Simulation summary

GAM gives the copper tin telluride Cu2SnTe3 (No. 8) a density of states within about 0.4 eV of the Fermi level of 0.183 states/eV per atom. HSE06 hybrid DFT gives the (100) surface of Hf4VN4 (I4/m) (10.3 Å film) a theoretical band gap of 0.0 eV. HSE06 hybrid DFT predicts that a (010) slab of IrNi5Zn6 intermetallic (No. 65) (thickness t = 12.2 Å) (remark: doubtful: it includes the strain energy of another functional's geometry) has a surface energy of 1.6 J/m2. HSE06 hybrid DFT gives a neutral platinum antisite on the indium site in ZrPtPdIn intermetallic (No. 216) (32-atom cell, chemical potentials of the pure elements) (remark: doubtful: it includes the strain energy of another functional's geometry) a formation energy of 0.2 eV.